Simulation summary

Crystal  Space group  Case  Method  Remark  Result
TiO2(101) (anatase), bare  -  reaction SiH3(NiPr2) → SiH3* + NiPr2* (dissociative adsorption), 1.16 nm² cell  HSE06-D3(BJ)//r2SCAN+rVV10  r2SCAN+rVV10 missed its lab check on barriers  activation energy from the adsorbed state 0.64 eV; barrier height measured from the separated reactants -0.43 eV; reverse activation energy 0.75 eV; effective activation barrier E_eff (maximum height of any state above any preceding state) 0.64 eV
an interstitial N2 molecule in amorphous In-Ga-Zn oxide (In:Ga:Zn = 2:1:2)  -  mean over sites beside voids  HSE06 (relaxed in HSE06) + transition-state theory with r2SCAN prefactors  a learned potential made the glass; not checked against measurements; a lower hop is often missed; one hop doesn't show how mobile it is  log10 of the per-second rate of N2 relocation over the lowest barrier, 0 charge state, 100 °C -4.3; log10 of the per-second rate of N2 relocation over the lowest barrier, 0 charge state, 250 °C 0.4; log10 of the per-second rate of N2 relocation over the lowest barrier, 0 charge state, 400 °C 3.0
4H-SiC  P63mc  Si on C's site next to Si on C's site, 4H polytype, charge +1, spin 1/2, on the hexagonal site of C and the hexagonal site of C, about Cs symmetry, nucleus: Si with 4 C at 1.86 to 1.89 Å, 3.75 Å from the atom with the most spin, mean of 2 alike  PBEsol on HSE06 geometries  -  integrated spin magnetization in the atom's Voronoi volume 0.005 electrons
a single Ir adatom at a B step (with a triangular microfacet) of Pd(111)  -  -  transition-state theory on RPBE with PBEsol's prefactor  the same calculation in r2SCAN+rVV10 missed its lab check on barriers; the adatom is metastable, as it's lower once it enters or rearranges the surface; the slab's magnetism may be an artefact; only a scale, as the barrier is under 3 kT  Γ_hop per path on the terrace at 25 °C 1.6e+11 s⁻¹; Γ_hop per path on the terrace at 100 °C 2.8e+11 s⁻¹; Γ_hop per path on the terrace at 250 °C 4.9e+11 s⁻¹; Γ_hop per path on the terrace at 400 °C 6.9e+11 s⁻¹